solid Re(Me)4O, crystalline molecular solid, C2/c symmetry, primitive-cell Z = 2 | rev-vdW-DF2 | mean Re-O bond length 1.721 Å | mean Re-C bond length 2.118 Å | shortest intermolecular O-H contact 2.65 Å | shortest intermolecular H-H contact 2.37 Å | shortest intermolecular C-H contact 3.02 Å | shortest intermolecular Re-O contact 3.82 Å